Calculated properties

Compound & Space group & Theory & Density [g/cm³] & Energy above competing phases [meV/atom] & Cohesive energy [eV/atom] & States at Fermi level [per eV per atom] \\
\hline
Y4RuIn3 & P4/mmm & r2SCAN & 6.73 & 15 & 4.32 & 0.42 \\